Simulation summary

crystal; symmetry; system; functional; remark; highest zone-center phonon [cm-1]
trigonal Ga2AlP2As; P3m1; -; GFN1-xTB (tight binding); without LO-TO splitting; 400
rhombohedral K2MgGeCl6; R-3; -; PET-OMat-S (machine-learned potential); without LO-TO splitting; 259
cubic VTaNbIr; F-43m; fixed TiTaNbIr cell; r²SCAN; without LO-TO splitting; 221
Ga2Al2B3P7; I-4m2; -; PET-OMAD-S (machine-learned potential); without LO-TO splitting; 658
hexagonal NbRu3Co2; P-6m2; -; SevenNet-0 (machine-learned potential); without LO-TO splitting; 254
tetragonal CsNaPdH2; I4mm; ε_biax = -0.75% in the (001) plane; r²SCAN+D3(BJ)-ATM; without LO-TO splitting; 1771
cubic Mg2Ag6B; Fm-3m; -; HSE; without LO-TO splitting; 480
cubic Sr2LuPO6; Fm-3m; -; SevenNet-0 (machine-learned potential); without LO-TO splitting; 818
monoclinic Sr2HfPtO6; C2/m; ε_biax = +3% in the (001) plane; r²SCAN; without LO-TO splitting; 782
KRuF6; R-3; -; AM05; "doubtful: it relaxed to a cell whose proportions differ from the given one's by over 8%; without LO-TO splitting"; 647
tetragonal rubidium tellurate; I4/mmm; -; r²SCAN; without LO-TO splitting; 737
orthorhombic PbCd3Se3Te; Pmm2; -; GGA-PBEsol; without LO-TO splitting; 178